{"formula": "orthorhombic Si6C3SnGe2", "sg": "Fmm2, No. 42", "xc": "PET-MAD-S 1.6 (machine-learned potential)", "average volume per atom [Å³/atom]": 17.0}
{"formula": "Cu2Si", "sg": "Immm", "xc": "r2SCAN", "average volume per atom [Å³/atom]": 11.9}